Calculated properties

| formula | space group | method | result |
|---|---|---|---|
| Li2Ga2Se3Te | R3m | PBE+D3(BJ) | density 4.806 g/cm³; mean NN distance 2.570 Å; lattice constant a 3.698 Å; lattice constant c 45.33 Å; mean bond length between the Li site and its 4 nearest neighbours 2.625 Å |
| NbZrO4 | P-4m2 | PBEsol | density 6.473 g/cm³; lattice constant a 3.550 Å; lattice constant c 5.051 Å |
| CaSrHf2O6 | Amm2 | LDA | density 7.211 g/cm³; mean NN distance 2.088 Å; lattice constant a 8.075 Å; b lattice parameter 5.691 Å; lattice constant c 5.820 Å; mean bond length between the Ca site and its 12 nearest neighbours 2.866 Å |
| TaSiC2 | P-4m2 | PBE | density 7.723 g/cm³; mean NN distance 1.978 Å; lattice constant a 3.231 Å; lattice constant c 4.799 Å; mean bond length between the Ta site and its 4 nearest neighbours 2.088 Å |